Calculated properties

Σ21 (541)[-111] symmetric tilt grain boundary in bcc Mo by GGA-PBEsol (remark: the same calculation in r2SCAN missed its lab check) → interfacial energy of the grain boundary 1.910 J m⁻²
asymmetric 48.9° grain boundary (1 -4 0)/(-10 -2 7) (Σ51) in L12 Al3Lu by GGA-PBEsol (remark: not checked against measurements) → specific grain boundary energy 1.05 J m⁻²
(22-45) twin boundary of WC-structured TaN by GGA-PBEsol (remark: not checked against measurements; a lower structure may exist) → interfacial energy of the grain boundary 3.430 J m⁻²
Σ51 (117)[1-10] symmetric tilt grain boundary in rock-salt MgO by GGA-PBEsol (remark: not checked against measurements) → interfacial energy of the grain boundary 1.938 J m⁻²
Σ3 (55-4)/(-1-18) [1-10] asymmetric tilt grain boundary in copper, fcc phase by r²SCAN (remark: this method missed its lab check) → specific grain boundary energy 0.68 J m⁻², excess volume divided by interface area, δV 0.17 Å
Σ57 (871)[-111] symmetric tilt grain boundary in fcc Ir by r²SCAN (remark: this method missed its lab check) → specific grain boundary energy 1.63 J m⁻², excess volume divided by interface area, δV 0.30 Å
(115)[1-10] STGB in C11b MoSi2 by RPBE (remark: not checked against measurements) → interfacial energy of the grain boundary 1.866 J m⁻²
hcp-Re symmetric tilt GB, GB plane (10-11), tilt axis [1-210] by GGA-PBEsol (remark: the same calculation in r2SCAN missed its lab check) → interfacial energy of the grain boundary 0.393 J m⁻²
Σ19 [-111] symmetric tilt boundary on (532) planes in face-centered cubic Au by r²SCAN (remark: this method missed its lab check) → interfacial energy of the grain boundary 0.370 J m⁻², V_exc/A 0.30 Å
the Σ21 (4-21)[11-2] symmetric tilt grain boundary in diamond-cubic C by HSE (remark: not checked against measurements) → interfacial energy of the grain boundary 4.355 J m⁻²
the Σ5 (201) twin boundary in B20 CoSi by RPBE (remark: not checked against measurements) → interfacial energy of the grain boundary 1.255 J m⁻²
Σ9 (111)/(-1-15)[1-10] asymmetric tilt grain boundary in rock-salt HfN by GGA-PBEsol (remark: not checked against measurements; a lower structure may exist) → interfacial energy of the grain boundary 2.143 J m⁻²
Σ3 (111)[1-10] symmetric tilt grain boundary in rock-salt TaC by GGA-PBEsol (remark: not checked against measurements; sensitive to the k-points) → interfacial energy of the grain boundary 0.209 J m⁻²
(-1 5 -4)/(-1 2 -1) asymmetric tilt boundary of fcc rhodium with a 19.1° rotation around the common [111] axis by GGA-PBEsol (remark: not checked against measurements) → specific grain boundary energy 1.78 J m⁻²
Σ65 (11 3 0)[001] symmetric tilt grain boundary in bcc W by RPBE (remark: the same calculation in r2SCAN missed its lab check) → interfacial energy of the grain boundary 2.445 J m⁻²
Σ25 (430)[001] symmetric tilt grain boundary in diamond-cubic Ge by GGA-PBEsol (remark: not checked against measurements; may depend on the cell's size) → interfacial energy of the grain boundary 0.458 J m⁻²
hcp-Ru symmetric tilt GB, GB plane (22-49), tilt axis [1-100] by GGA-PBEsol (remark: the same calculation in r2SCAN missed its lab check) → interfacial energy of the grain boundary 2.360 J m⁻²
Σ25 (430)[001] symmetric tilt grain boundary in rock-salt TiN by RPBE (remark: not checked against measurements) → interfacial energy of the grain boundary 1.648 J m⁻²
the Σ7 (111) twist grain boundary in fcc Ag by RPBE (remark: the same calculation in r2SCAN missed its lab check; sensitive to the k-points) → interfacial energy of the grain boundary 0.172 J m⁻²
the Σ7 (41-50)[0001] symmetric tilt grain boundary in hcp Hf by r²SCAN (remark: this method missed its lab check; a lower structure may exist; may depend on the cell's size; the boundary is a wide layer) → interfacial energy of the grain boundary 0.770 J m⁻², V_exc/A 0.14 Å
Σ75 (7-51)[11-2] symmetric tilt grain boundary in fcc Al by RPBE (remark: the same calculation in r2SCAN missed its lab check) → interfacial energy of the grain boundary 0.412 J m⁻²
asymmetric 33.6° grain boundary (-2 -13 5)/(-3 -3 2) (Σ33) in bcc Nb by r²SCAN (remark: not checked against measurements) → specific grain boundary energy 1.21 J m⁻²
Σ75 (7-51)[11-2] symmetric tilt grain boundary in rock-salt ZrN by GGA-PBEsol (remark: not checked against measurements) → interfacial energy of the grain boundary 2.410 J m⁻²
hcp Zr (22-41)[1-100] symmetric tilt boundary by r²SCAN (remark: this method missed its lab check; may depend on the cell's size) → specific grain boundary energy 0.556 J m⁻², excess volume divided by interface area, δV 0.07 Å